Computed values

We ran rev-vdW-DF2 on CNH$_{2}$ on the silicon-terminated IrSi(011) surface, Miller index referred to axes b < a < c and found that its net atoms-in-molecules (AIM) charge of the adsorbate is 0.00 e, its adsorbate-induced work function change, one adsorbate per 1.57 nm² is -0.68 eV and its highest-frequency harmonic mode of the adsorbate is 3504 cm^-1. When gaseous [La(NHtBu)3]2 is calculated with PBE0-D3(BJ), the total dipole moment is 1.18 D, the energy of the highest occupied molecular orbital is -5.47 eV, the calculated ε$_{LUMO}$ − ε$_{HOMO}$ is 4.88 eV, the ZPVE is 2152.3 kJ mol⁻¹, the S° at T = 298 K is 1122 J/(mol K) and the harmonic ν̃ of the most intense IR band is 3120 cm^-1. When interstitial H in amorphous In-Ga-Sn-Zn oxide (In:Ga:Sn:Zn = 2:1:1:2) (charge +1, as a hydroxyl whose O is bonded to Sn at 2.20 Å, In at 2.24 Å, Zn at 2.28 Å, with the next O 1.78 Å from H) is calculated with DFT (r2SCAN) (remark: a learned potential made the glass; this method's wavenumbers just missed their lab check), the calculated harmonic O-H stretch frequency is 3424 cm^-1, the oxygen–hydrogen bond length is 0.982 Å and the Bader charge of H is 0.61 e. We ran transition-state theory on optB88-vdW//r²SCAN+rVV10 on the reaction Mo(PhEt)2 → C16H19Mo* + H* (by C-H scission; Mo(PhEt)2 = bis(ethylbenzene)molybdenum) on Ru(0001) (clean surface) (1.01 nm² cell, gas at 10 Pa) (remark: r2SCAN+rVV10 missed its lab check on sticking probabilities; a structure isn't fully relaxed; crowded by its periodic images) and found that its log10 of the reaction probability per surface collision at 250 °C is 0.0. We ran PBE0-D3(BJ)/SMD//B3LYP-D4 on aqueous-phase scission of the silicon–germanium bond in Si(OH)$_{3}$-GeH$_{3}$ (a molecular model for SiGe) by the OH⁻ ion (3 further explicit waters, etchant at 1 mol/L, associative path) (remark: this method missed its lab check) and found that its ΔG$_{PC}$ relative to isolated reactants (T = 25 °C) is -89.9 kJ mol⁻¹. When the H$_\text{i}$–Va$_\text{Hf}$ complex in polar orthorhombic HfO$_{2}$ (Pca2$_{1}$) (in its lowest form at each charge) is calculated with hybrid DFT (HSE06) (remark: not checked against measurements), the lowest principal value of the elastic dipole tensor for q = -3, E$_{F}$ = E$_{VBM}$ (positive = expansive) is 4.5 eV, the middle eigenvalue of the elastic dipole tensor, charge state -3, E$_{F}$ at the valence band maximum (positive for lattice expansion) is 12.8 eV and the most positive principal value of the elastic dipole tensor for charge state -3, Fermi level pinned at the VBM (positive for an expansive defect) is 14.8 eV. We ran PBE0-D3(BJ)//ωB97X-D3(BJ) (ωB97X-V for some structures) on the gas-phase reaction MoOF4 + cyclo[NHSiH2NHSiH2] → MoO(cyclo[NSiH2NHSiH2])F3 + HF (second reactant: a molecular model of a silazane ring of two Si; surface modeled: silicon nitride) (remark: not checked against measurements; the saddle lies below the separated products; a structure keeps a stray imaginary mode) and found that its Δ‡H at 298 K (singlet PES, referenced to separated reactants) is 10.3 kJ mol⁻¹. We ran LAK on r²SCAN geometries on SnO$_{2}$ (tetragonal, P42/mnm) with 3.12% Mo occupancy of the Sn site (8.6×10²⁰ cm⁻³) (periodic array of neutral dopants, at the undoped r2SCAN lattice, no spin-orbit coupling) (remark: not checked against measurements) and found that its Mo character of the CBM is 0.6 % and its E$_{c}$(minority spin) − E$_{c}$(majority spin) is 0.008 eV. We ran PBEsol on HSE06 geometries on a Cu$_\text{Zr}$ center in monoclinic ZrO$_{2}$ (P2$_{1}$/c) (charge +2, spin 3/2, about C1 symmetry, nucleus: O with 3 Zr at 2.08 to 2.16 Å, 6.09 Å from the atom with the most spin) (remark: a lower, rearranged state exists; the ground state is unsure) and found that its ¹⁷O hyperfine coupling (A$_{xx}$ + A$_{yy}$ + A$_{zz}$)/3 is -1.77 MHz, its electron–nuclear dipolar coupling constant T for ¹⁷O (A∥ = A$_{iso}$ + 2T) is -3.92 MHz, its oxygen-17 quadrupole coupling constant (QCC) is -1.44 MHz and its spin-up minus spin-down electron count in the atom's Voronoi cell is 0.077 electrons. When Sr$_{3}$Rh$_{8}$B$_{6}$ (Fmmm) (r2SCAN structure, axes a < b < c) is calculated with HSE06 + Boltzmann transport with a constant mean free path (remark: not checked against measurements), the Δρ$_{⊥}$/ρ$_{0}$ (orbital, averaged over three axes, Bλ = 100 T·nm) is 1.9 %, the Δρ$_{⊥}$/ρ$_{0}$ (orbital, averaged over three axes, Bλ = 1000 T·nm) is 59 %, the longitudinal orbital MR (three-axis average, field × mean free path = 100 T nm) is 0.36 % and the longitudinal orbital MR (three-axis average, field × mean free path = 1000 T nm) is 5.7 %. We ran DFT (r2SCAN) on a near-interface dangling-bond defect on a Si atom bonded to three O atoms, in SiO$_{2}$ on the polar (0001)/(000-1) surfaces of 4H-SiC (4.6 Å into the amorphous SiO2 from interface 1, the Si face, (0001), of 4H-SiC against SiO2, total charge 0, reaction: Si-H + HCl → Si-Cl + H2) (remark: one path at one site in one model; the products have a lower arrangement; not checked against measurements) and found that its barrier height for the reverse reaction is 2.29 eV and its energy difference between final and initial states, E$_{f}$ − E$_{i}$ is -0.76 eV. When a titanium adatom on molybdenum (110) is calculated with RPBE (remark: the same calculation in r2SCAN+rVV10 missed its lab check on metal adatoms), the energy change on adsorbing an isolated atom on the surface (negative if bound) is -4.655 eV.